First-principles data

Q: What does DFT-r2SCAN give for an O atom (bonded to 3 In, 1 Ga and 1 Zn at 1.94 to 2.43 Å) in InGaZnO4 with an amorphous structure (pristine structure from quench run 6) (remark: such values missed their lab check; a learned potential made the glass)?
A: The C_Q(¹⁷O) is 1.03 MHz and the asymmetry parameter η of the electric field gradient tensor is 0.26.